DFT results

* SnZr₄S₁₀ (C2/m, monoclinic): rev-vdW-DF2 electron band mass 0.61 m₀
* cinnabar-type mercury(II) oxide, under uniaxial strain of +1% in the [112̄0] direction: r2SCAN+D3(BJ) electron band mass 2.16 m₀
* Pb₅GeO₈ (P1̄, triclinic), +2% biaxial strain in (001), no Poisson relaxation: LAK (remark: doubtful) electron band mass 1.46 m₀
* CaCs₂ClI₃ (Immm, orthorhombic): BEEF-vdW electron band mass 0.37 m₀
* TiCu₂BaS₄ (I222, orthorhombic), under an applied pressure of 4.5 GPa: AM05 electron band mass 0.49 m₀
* Al₃In₂As₃Sb₂ (Imm2, orthorhombic): MS0 electron band mass 0.09 m₀
* ZnHg₃Mg₂S₆ (P3m1, trigonal): EV93 electron band mass 0.17 m₀
* GaLiK₂F₆ (Fm3̄m, cubic), under an applied pressure of 5 GPa: DFT-r2SCAN electron band mass 0.72 m₀
* TaCoSi (F-43m): DFT (LDA) electron band mass 1.45 m₀
* Ca₄O₂TeSe (Amm2, orthorhombic): SG4 electron band mass 0.33 m₀
* ZnCdGeSe₄ (I4̄, tetragonal): DFT-PBEsol electron band mass 0.11 m₀
* GaCoO₃ (P6₃/mmc, hexagonal): SCAN electron band mass 1.91 m₀